Calculations on the initial complex formed between Nb(NH$_{2}$)$_{2}$Cl$_{3}$ and NH$_{3}$ in the gas phase before protolytic cleavage to Nb(NH$_{2}$)$_{3}$Cl$_{2}$ and HCl (singlet) with ωB97X-D3(BJ) yield an entropy relative to the separated reactants at 298 K and 1 bar of -148.0 J/(mol K) and a Hirshfeld fragment charge (first reactant) of -0.21 e.